Computed values

Compound & System & Method & Remark & Log10 of the rate of crossing the barrier in s⁻¹ (from the gas at 1 Torr, per free site, 25 °C) & Log10 of the rate of crossing the barrier in s⁻¹ (from the gas at 1 Torr, per free site, 250 °C) & Log10 of the rate of crossing the barrier in s⁻¹ (from the gas at 1 Torr, per free site, 600 °C) & Log10 of the rate constant of crossing the barrier in s⁻¹ (from the adsorbed state, 25 °C) & Log10 of the rate constant of crossing the barrier in s⁻¹ (from the adsorbed state, 250 °C) \\
\hline
α-quartz SiO2(0001) with a silanol number of 9.7 OH/nm² (all geminal) & etch step (*O)SiF3 + COF2(g) → *OCOF + SiF4(g) (COF2 breaking the last Si-O back bond; once the site has reacted with 1 HF), periodic slab with a lateral area of 1.44 nm² & transition-state theory on HSE06-D3(BJ)//r2SCAN+rVV10 with a ωB97M-V cluster correction & r2SCAN+rVV10 missed its lab check on barriers & -47.7 & -27.7 & -16.8 & -39.8 & -18.5 \\
H-terminated Si(110) (one H per surface Si atom) & etch step (*Si)(*SiH)2SiF + HCl(g) → (*Si)(*SiH)SiClF + *SiH2 (HCl breaking the Si-Si chain bond), periodic slab with a lateral area of 1.25 nm² & transition-state theory on r2SCAN+rVV10 & this method missed its lab check on barriers & -21.5 & -11.0 & -5.3 & -15.6 & -3.8 \\